BaMg3 in P63/mmc, (10-11) surface, 8.2 Å film / PET-MAD-S 1.6 (machine-learned potential) (remark: doubtful: the cell, or its vacuum, may be too small for this result) / E_surf: 0.47 J m-2